Calculated properties

1. TaAs₂ [P6₂22], at 10 gigapascals: MS-PBEl atomic volume 15.6 Å^3/atom
2. Sc₂Ca₂O₅ [C2/m]: r2SCAN formation energy per atom -3.52 eV atom⁻¹